First-principles data

Crystal  Space group  Theory  Remark  Result
potassium lead chloride (KPb2Cl5)  P21/c  r²SCAN  it relaxed far from the starting structure  cohesive energy 3.23 eV per atom
Rh3Nb  Pm-3m  BLYP  -  formation energy -0.52 eV per atom